DFT results

[PET-OMAD-S (machine-learned potential)] TiVGe (Pmmn) (remark: doubtful: it relaxed to a cell whose proportions differ from the given one's by over 8%): min. optical phonon freq. at Γ (imag. as negative) = 122.4 cm⁻¹
[LDA] CaGe (Cmcm), at the lattice parameters of CaSn: min. optical phonon freq. at Γ (imag. as negative) = 78.49 cm⁻¹
[HSE06] SrLaAgIn (F-43m): min. optical phonon freq. at Γ (imag. as negative) = 53.99 cm⁻¹
[r2SCAN] MgHfF6 (R-3), on the lattice of MgTiF6: min. optical phonon freq. at Γ (imag. as negative) = 120.4 cm⁻¹
[PBEsol] Ca3MgO (Pm-3m): min. optical phonon freq. at Γ (imag. as negative) = 154.7 cm⁻¹, λ = 0.218, mean free path le of conduction electrons at 300 K = 8.632 nm
[PBEsol] V2CO (P4/mmm) (remark: not the ground state): min. optical phonon freq. at Γ (imag. as negative) = -154.6 cm⁻¹
[PBEsol] V3W5 (P4/mmm): min. optical phonon freq. at Γ (imag. as negative) = 59.72 cm⁻¹, 300 K lattice-scattering resistivity in the basal plane = 4.278 μΩ·cm, phonon resistivity ρph parallel to c at T = 300 K = 5.275 μΩ·cm, λ = 0.206, mean free path le of conduction electrons at 300 K = 18.70 nm
[r2SCAN] Ba2HfO4 (I4/mmm), at the lattice parameters of Ba2GeO4: min. optical phonon freq. at Γ (imag. as negative) = 112.0 cm⁻¹, average ε∞ = 4.208, static refractive index n(0) averaged over directions = 2.051, optical birefringence (extraordinary minus ordinary) = 0.037